formula & symmetry & functional & volume [Å³/atom] \\
\hline
tetragonal RuK$_2$Cl$_6$ & I4/mmm & r2SCAN+rVV10 & 24.9 \\
MgMnF$_6$ & Fm$\bar{3}$m & PBE & 14.0 \\